Crystal & Space group & Functional & Result \\
\hline
NbCuP$_{2}$ & Pnma & r²SCAN & intraband plasma frequency 3.14 eV; Fermi-surface rms average of v$_{F}$ 3.97 ×10⁵ m/s; interconnect figure of merit ρλ 20.9 ×10⁻¹⁶ Ω m²; min. plasma freq. 2.96 eV; maximum plasma frequency 3.42 eV; electrical resistivity times electron mean free path (ρ·λ) for transport along the best axis 17.5 ×10⁻¹⁶ Ω m² \\
NiP2S6 & C2 & r2SCAN+rVV10 & average atomic basin volume of nickel from Bader analysis 9.8 Å^3; average atomic basin volume of phosphorus from Bader analysis 10.8 Å^3; average atomic basin volume of sulfur from Bader analysis 24.8 Å^3 \\
BaAu$_{2}$GaSi & P4/nmm & r²SCAN & product of resistivity and electron mean free path along the least favourable axis 22.6 ×10⁻¹⁶ Ω m² \\
Cs2NaMn(CN)6 & P21/c & r²SCAN & conduction-band effective mass 19.00 m0 \\
Sr$_{6}$ScGa(BO$_{3}$)$_{6}$ & R-3 & r²SCAN & scandium 3d occupation number per atom 1.1; centre of gravity of the occupied Sc 3d states with respect to the top of the valence band -2.96 eV; gallium 4s occupation number per atom 0.5; centre of gravity of the occupied Ga 4s states with respect to the top of the valence band -6.92 eV; gallium 4p occupation number per atom 0.8; centre of gravity of the occupied Ga 4p states with respect to the top of the valence band -4.79 eV \\
RbSr2BiO5 & Immm & r2SCAN shifted to the HSE06 gap & direct-transition absorption onset at α = 1 × 10⁴ cm⁻¹ 3.48 eV; calculated offset of the absorption onset above the band gap 0.68 eV; direct-transition absorption onset at α = 10 × 10⁴ cm⁻¹ 3.93 eV; direct absorption coefficient at 589 nm 0.00 per μm; maximum theoretical PV efficiency for a 0.5-micrometer-thick absorber (direct absorption only) 1.7 % \\
Hf(HPO4)2·H2O & P21/c & r2SCAN+rVV10 & E$_{hull}$ 0.0 meV/atom; E$_{coh}$ per atom 5.28 eV per atom; mass density 3.80 g cm⁻³; formation energy E$_{f}$ calculated with spin–orbit coupling (SOC) -2.228 eV per atom \\
Y$_{2}$RhAgGa$_{4}$ & Amm2 & r²SCAN & 11 component of the elastic stiffness tensor in Voigt notation 150 GPa; 12 component of the elastic stiffness tensor in Voigt notation 93.8 GPa; 13 component of the elastic stiffness tensor in Voigt notation 52.1 GPa; 22 component of the elastic stiffness tensor in Voigt notation 175 GPa; 23 component of the elastic stiffness tensor in Voigt notation 69.3 GPa; 33 component of the elastic stiffness tensor in Voigt notation 175 GPa \\
Sc$_{2}$Mn$_{3}$Rh & P6$_{3}$/mmc & r²SCAN & compression modulus 92 GPa \\
Tl$_{2}$B$_{2}$Se$_{7}$ & C2/c & r2SCAN+rVV10 & electron m* at 3° relative to [101] 0.31 m0; electron m* at 13° relative to [10−1] 4.2 m0; electron effective mass m$_{e}$* along the b direction 7.4 m0 \\
CsCuIF & P3m1 & r2SCAN+rVV10 shifted to the HSE06 gap & long-wavelength refractive index 1.90; electronic part of the relative permittivity (ε$_{el}$) 3.62; n(589 nm) 1.97; optical birefringence (λ → ∞) 0.219; birefringence value (Δn) at λ = 589 nm 0.276; Abbe number (ν$_{d}$) 15 \\
Mg$_{5}$Pd$_{4}$In$_{4}$ & I4/m & r²SCAN & volume 19 Å³/atom \\